First-principles data

At the r²SCAN level, C on N's site in a stack of amorphous HfO2 between TiN(001) electrodes (outermost electrode layer at interface 1, site coordinated by 5 Ti, 8.6×10¹³ cm⁻²) (remark: one site in one model; only its sign was checked against measurements) shows a shift of the electron barrier (positive if the effective work function rises) of 0.03 eV.